When a bilayer heterojunction with a PtS2 top layer and a polar CuBiP2S6 bottom layer (commensurate √3×√3/1×1 stack, 30° relative rotation, matching strain applied to the polar layer, its dipole moment directed towards PtS2, which faces its copper side) is calculated with r2SCAN+rVV10 (remark: not checked against measurements), the interlayer binding energy Eb is 18.78 meV/Å^2, the vertical separation between the closest atomic planes of neighboring layers is 3.040 Å, the voltage of the top-side vacuum with respect to the bottom-side vacuum is 0.148 V and the electron transfer to PtS2 from the polar layer is 5.50 ×10¹² cm⁻².

When an AbA CaC AbA CaC AbA BcB-stacked 6-layer MoS2 (stacking sequence read from the bottom up, capital letters denote anions) is calculated with rev-vdW-DF2 (remark: not checked against measurements; this method probably binds layers somewhat too strongly), the interlayer binding energy Eb per interface is 22.66 meV/Å^2.

When AP-stacked bilayer PtS2 along the sliding path from AbC AcB to AbC BaC (εxx = εyy = +4%, atomic planes listed from the bottom, A/B/C for anions and a/b/c for cations) is calculated with optB86b-vdW (remark: not checked against measurements; this method probably binds layers somewhat too strongly), the interlayer binding energy Eb is 24.40 meV/Å^2, the interlayer slip barrier is 28.76 meV per unit cell and the sliding barrier per area ΔE/A is 2.445 meV/Å^2.

When a bilayer of SnSSe (S-Sn-Se from the bottom) on GaSe sliding from AbbA BcA to AbbA CaB stacking (stacking listed bottom to top, anions in uppercase, layers strained to a common in-plane lattice constant) is calculated with rev-vdW-DF2 (remark: not checked against measurements; sensitive to the choice of valence shells), the interlayer binding energy (in AbbA BcA stacking) is 16.72 meV/Å², the sliding barrier out of AbbA BcA stacking is 22.05 meV per unit cell, the sliding barrier per area (out of AbbA BcA stacking) is 1.791 meV/Å², the energy barrier for sliding out of AbbA CaB stacking is 12.72 meV per unit cell and the peak interlayer shear stress (out of AbbA BcA stacking) is 373 MPa.

When a WSSe/WSSe bilayer whose lower layer has its S side up and upper layer its S side down (Se-W-S then S-W-Se from the bottom), sliding from AbA BcB to AbA CaC (εxx = εyy = +2%, atomic planes listed from the bottom, A/B/C for anions and a/b/c for cations) is calculated with rev-vdW-DF2 (remark: not checked against measurements; sensitive to the choice of valence shells), the interlayer binding energy Eb is 22.13 meV/Å^2, the interlayer slip barrier is 17.96 meV per unit cell, the sliding barrier per area ΔE/A is 1.906 meV/Å^2 and the peak interlayer shear stress τ_max is 507 MPa.

We ran rev-vdW-DF2 on a bilayer of MoSiGeN4 (N-Ge-N-Mo-N-Si-N from the bottom) on MoSiGeN4 (N-Si-N-Mo-N-Ge-N from the bottom) sliding from AbBcBbA BcCaCcB to AbBcBbA CaAbAaC stacking (sites lettered from the bottom, anions in capitals) (remark: not checked against measurements; this method probably binds layers somewhat too strongly) and found that its interlayer binding energy Eb is 20.81 meV/Å^2, its interlayer slip barrier is 12.02 meV per unit cell and its sliding barrier per area ΔE/A is 1.590 meV/Å^2.

When a bilayer of HfSSe (S-Hf-Se from the bottom) sliding from AbC AbC to AbC BcA stacking (stacking sequence read from the bottom up, capital letters denote anions) is calculated with rev-vdW-DF2 (remark: not checked against measurements; sensitive to the choice of valence shells), the interlayer binding energy for AbC AbC stacking is 19.38 meV/Å^2, the Eb for sliding from AbC AbC stacking is 30.77 meV per unit cell, the energy barrier per unit area for interlayer sliding away from AbC AbC stacking is 2.631 meV/Å^2, the sliding barrier starting from the AbC BcA stacking configuration is 3.20 meV per unit cell and the maximum lateral shear stress between the layers, starting from AbC AbC stacking is 486 MPa.

We ran optB86b-vdW on AbA-BcB-CaC-BcB stacked 4L WS2 (stacking sequence read from the bottom up, capital letters denote anions) (remark: not checked against measurements; this method probably binds layers somewhat too strongly) and found that its interlayer binding energy Eb per interface is 25.06 meV/Å^2.

When a bilayer of GaSe-type Ga2SeTe (Te-Ga-Ga-Se from the bottom) on ZrSe2 sliding from AbC AbbA to AbC BccB stacking (stacking listed bottom to top, anions in uppercase, layers strained to a common in-plane lattice constant) is calculated with rev-vdW-DF2 (remark: not checked against measurements; rough, as the gap is nearly or fully closed; sensitive to the choice of valence shells), the interlayer binding energy (in AbC AbbA stacking) is 19.03 meV/Å², the activation energy for interlayer sliding from AbC AbbA stacking is 26.48 meV per unit cell, the sliding energy barrier per unit area out of AbC AbbA stacking is 2.056 meV/Å^2, the activation energy for interlayer sliding from AbC BccB stacking is 8.10 meV per unit cell and the peak interlayer shear stress (out of AbC AbbA stacking) is 404 MPa.

When a parallel bilayer of SnS2 sliding from AbC AbC to AbC BcA stacking (sites lettered from the bottom, anions in capitals) is calculated with rev-vdW-DF2 (remark: not checked against measurements; this method probably binds layers somewhat too strongly), the interlayer binding energy for AbC AbC stacking is 17.22 meV/Å^2, the Eb for sliding from AbC AbC stacking is 26.06 meV per unit cell, the energy barrier per unit area for interlayer sliding away from AbC AbC stacking is 2.227 meV/Å^2 and the sliding barrier starting from the AbC BcA stacking configuration is 9.99 meV per unit cell.

We ran optB86b-vdW on a bilayer of GaSe-type Ga2SSe (S-Ga-Ga-Se from the bottom) on GaS sliding from AbbA BaaB to AbbA CbbC stacking (stacking listed bottom to top, anions in uppercase, layers strained to a common in-plane lattice constant) (remark: not checked against measurements; sensitive to the choice of valence shells) and found that its interlayer binding energy (in AbbA CbbC stacking) is 19.01 meV/Å², its ΔE_slide from AbbA CbbC stacking is 15.16 meV per unit cell, its sliding barrier per area (out of AbbA CbbC stacking) is 1.324 meV/Å², its activation energy for interlayer sliding from AbbA BaaB stacking is 13.20 meV per unit cell and its peak interlayer shear stress (out of AbbA CbbC stacking) is 321 MPa.

We ran optB86b-vdW on a bilayer heterojunction with a GaS top layer and a polar CuBiP2S6 bottom layer (commensurate √3×√3/1×1 stack, 30° relative rotation, matching strain applied to the polar layer, its dipole moment directed towards GaS, which faces its copper side) (remark: not checked against measurements; this method probably binds layers somewhat too strongly) and found that its interlayer binding energy Eb is 20.25 meV/Å^2.

When a parallel CdCl2-on-ZrSe2 heterobilayer sliding from the AbC AbC to the AbC BcA configuration (stacking listed bottom to top, anions in uppercase, layers strained to a common in-plane lattice constant) is calculated with optB86b-vdW (remark: not checked against measurements; sensitive to the choice of valence shells), the interlayer binding energy for AbC AbC stacking is 18.09 meV/Å^2, the Eb for sliding from AbC AbC stacking is 19.23 meV per unit cell, the energy barrier per unit area for interlayer sliding away from AbC AbC stacking is 1.553 meV/Å^2, the sliding barrier starting from the AbC BcA stacking configuration is 7.82 meV per unit cell and the maximum lateral shear stress between the layers, starting from AbC AbC stacking is 321 MPa.

We ran optB86b-vdW on a bilayer of α-In2Se3-type Ga2Te3 (fourfold side down) sliding from AbBcA BcCaB to AbBcA CaAbC stacking (stacking sequence read from the bottom up, capital letters denote anions) (remark: not checked against measurements; rough, as the gap is nearly or fully closed; a layer's own planes slip at some shifts, so it may keep its form only by symmetry; sensitive to the choice of valence shells) and found that its interlayer binding energy (in AbBcA BcCaB stacking) is 22.11 meV/Å².

When a bilayer of GaSe-type GaInSe2 (Se-Ga-In-Se from the bottom) on ZrSe2 sliding from AbC AbbA to AbC BccB stacking (sites lettered from the bottom, anions in capitals, strained to a common lattice) is calculated with LDA (remark: not checked against measurements; the LDA lacks long-range dispersion), the interlayer binding energy (in AbC AbbA stacking) is 12.51 meV/Å².

We ran rev-vdW-DF2 on monolayer GaSe-type AlSe on a polar monolayer of α-In2Se3-type Ga2Se3 (1×1 on 1×1 cells, the polar layer strained to fit, the polar layer's dipole away from GaSe-type AlSe, which lies on its sixfold side) (remark: not checked against measurements; sensitive to the choice of valence shells) and found that its interlayer binding energy Eb is 17.15 meV/Å^2 and its vertical separation between the closest atomic planes of neighboring layers is 3.170 Å.